Calculated properties

- Sc2AgAu in P4/mmm: r2SCAN Sc-site V$_{zz}$ -0.02 ×10²¹ V/m², Ag-site V$_{zz}$ 1.80 ×10²¹ V/m², asymmetry parameter of the electric field gradient at Ag 0.00
- CsCo2Cl7 in P21/m: r2SCAN+U+rVV10 largest local spin moment inside an integration sphere 2.92 μ_B, relative energy of the lowest-lying non-altermagnetic spin structure (lowest altermagnet taken as zero) -16 meV per magnetic atom
- Sr$_2$ZnMoN$_4$ in Pmmn, no. 59: r2SCAN Mo–N nearest-neighbor distance 1.84 Å, Zn–N nearest-neighbor distance 2.04 Å, Sr–N nearest-neighbor distance 2.51 Å
- ordered BaSr$_{1.5}$Ca$_{0.5}$MgSi$_2$O$_8$ in Pm, no. 6: r2SCAN shifted to the HSE06 gap photon energy at which the direct absorption coefficient reaches 1 μm⁻¹ 6.91 eV, theoretical onset energy in excess of the band gap E$_g$ 0.26 eV, photon energy at which the direct absorption coefficient reaches 10 μm⁻¹ 7.42 eV, direct absorption coefficient at 589 nm 0.00 per μm, theoretical maximum power conversion efficiency of a 0.5 μm thick solar cell from direct absorption 0.0 %
- YScPdPt in F-43m, no. 216: r2SCAN mean atoms-in-molecules (AIM) basin volume for Y 14.1 Å3, mean atoms-in-molecules (AIM) basin volume for Sc 11.2 Å3, mean atoms-in-molecules (AIM) basin volume for Pd 24.3 Å3, mean atoms-in-molecules (AIM) basin volume for Pt 28.6 Å3
- (NH$_4$)$_2$CrF$_5$·6H$_2$O in P-3c1, no. 165: r2SCAN+U+rVV10 mean atomic volume 7.8 Å³ per atom
- TaNi12Ge3 in P4/mmm: r2SCAN Ni–Ge nearest-neighbor distance 2.47 Å, shortest Ni–Ni distance 2.50 Å, Ta–Ni nearest-neighbor distance 2.52 Å
- Ba$_3$Ir$_2$NbO$_9$ in P6$_3$/mmc, no. 194: r2SCAN occupation n_2p per O atom 5.0, band center ε_2p − E$_{VBM}$ of occupied O states -4.34 eV